*OC(O)CC(O)O → *OC(O)CCO + *O over Ir(100) by RPBE//rev-vdW-DF2 (remark: not checked against measurements) => reaction energy for separately adsorbed reactants and products 0.27 eV
reaction Al(iPr-amd)(C2H5)* → Al(iPr-amd)* + C2H5* on Al-terminated Ni2Al3(10-11), iPr-amd: N,N'-diisopropylacetamidinate by optB88-vdW//rev-vdW-DF2 (remark: this method puts whole depositions too far uphill) => reaction energy for separately adsorbed reactants and products 0.29 eV
reaction Rh(acac)3* → Rh(CH3C(O)CC(CH3)O)(acac)2* + H* on Al/Rh-terminated RhAl(110), acac: acetylacetonate by optB88-vdW//rev-vdW-DF2 (remark: this method puts whole depositions too far uphill; the surface itself rearranges; close to its periodic image, so may depend on the cell's size) => reaction energy for separately adsorbed reactants and products -2.11 eV
silicon (100)-(2×1) with a single hydrogen on each dimer atom, etch step (*Si)SiBr3 + Br(g) → *Si• + SiBr4(g) (Br• breaking the last Si-Si back bond; once the site has reacted with 2 HBr), 1.18 nm² surface cell by rev-vdW-DF2//r²SCAN+rVV10 (remark: not checked against measurements; the path was followed in a higher electronic state; without the halogen atom's spin-orbit coupling) => reaction energy to the adsorbed products, referenced to the separated reactants, excluding desorption -1.95 eV
hydrogenated amorphous silicon carbide (SiC:H) with 42% H (modelled as Si40C44H60), reaction Si-H + CH3OH → Si-OCH3 + H2 of one molecule with one Si-H bond, lowest found in a search over such bonds by r²SCAN on r²SCAN+rVV10 geometries (remark: the same calculation in r2SCAN+rVV10 missed its lab check on reaction energies; the glass is a bond-switching model) => energy change on reaction (starting from the free gas and the empty glass, by-product lost to the gas phase, negative if energetically favoured) -0.78 eV
Rh(C2H4)2* → Rh(C2H4)* + C2H4* on Rh(100) by optB88-vdW//rev-vdW-DF2 (remark: this method puts whole depositions too far uphill) => reaction energy for separately adsorbed reactants and products -0.06 eV
CH2NCCH* → CHCN* + CH2* on the Al/Cu-terminated θ-CuAl2(101) surface by RPBE//rev-vdW-DF2 (remark: not checked against measurements) => reaction energy for separately adsorbed reactants and products -0.60 eV
the reaction Al(CH3)2* + ZrBr4* → Al(CH3)2Br* + ZrBr3* on Al-terminated D023-ZrAl3(110) by rev-vdW-DF2 (remark: this method puts whole depositions too far uphill) => reaction energy for separately adsorbed reactants and products 0.35 eV
reaction Ru(cyclo[CH2CHCHCHCHCH])* → Ru* + cyclo[CH2CHCHCHCHCH]* on Ru(0001) precovered with 3.9 CO per nm², surface cell area 1.02 nm² by optB88-vdW//rev-vdW-DF2 (remark: this method puts whole depositions too far uphill) => reaction energy for separately adsorbed reactants and products -0.31 eV
Zn2SiO4 glass, reaction Zn-O + H2 → Zn-H + H-O of one molecule with one Zn-O bond, averaged over 3 representative bonds by PBE0-D3(BJ) on r²SCAN+rVV10 geometries (remark: the same calculation in r2SCAN+rVV10 missed its lab check on reaction energies; a learned potential made the glass; the search is unsure in glasses with a metal; reducing the cations instead may be far more favourable) => ΔEr with respect to the isolated gas molecule and the empty glass host (exothermic if < 0) 1.38 eV
decomposition of SiH2Cl2* to SiH2Cl* + Cl* over Co/Si-terminated CoSi(100) in the presence of coadsorbed CO (3.4 nm⁻²), surface cell area 1.17 nm² by RPBE//rev-vdW-DF2 (remark: not checked against measurements) => reaction energy for separately adsorbed reactants and products -0.11 eV
β-Si3N4(0001) with respective NH2 and NH surface densities of 6.0 and 6.0 nm⁻², reaction N-TaCl4* + N2H4 → N-TaCl3(NHNH2)* + HCl (co-reactant's ligand exchange; following N-H* + TaCl5 → N-TaCl4* + HCl; the grafted Ta is bonded to one N of the surface; one surface proton has also moved), 1.50 nm² supercell by rev-vdW-DF2//r²SCAN+rVV10 (remark: not checked against measurements; other bonds change too) => ΔE_rxn (separated reactants → separated products) 1.06 eV, ΔE_rxn from separated reactants to products still adsorbed on the surface 0.17 eV, energy change on desorption of the product molecule (adsorbed → gas) 0.89 eV
dissociation of adsorbed CH2C(CH2)NH into CH2C(CH2)N* and H* on Al-terminated NiAl(100) by rev-vdW-DF2 (remark: not checked against measurements) => reaction energy for separately adsorbed reactants and products -0.67 eV
*WOI3 → *WI3 + *O over W(110) by RPBE//rev-vdW-DF2 (remark: this method puts whole depositions too far uphill; a bond is so stretched that an adsorbate may be little more than its pieces) => reaction energy for separately adsorbed reactants and products -1.03 eV
MoO2(CH3)I* + H* -> MoO2I* + CH4* on Mo (111) by RPBE//rev-vdW-DF2 (remark: this method puts whole depositions too far uphill; a pose with a barely broken bond is lower) => reaction energy for separately adsorbed reactants and products -0.33 eV
5-fold site on the ScF3(100) surface, ligand transfer F* + Sn(acac)2 → acac* + SnF(acac), which hands acac to a top Sc atom (originally bonded to 5 F), 1.62 nm² surface cell by RPBE//r²SCAN+rVV10 (remark: not checked against measurements) => reaction energy to the adsorbed products, referenced to the separated reactants, excluding desorption 0.00 eV, reaction energy with the surface in its lowest-energy configuration found, separated reactants to separated products -0.72 eV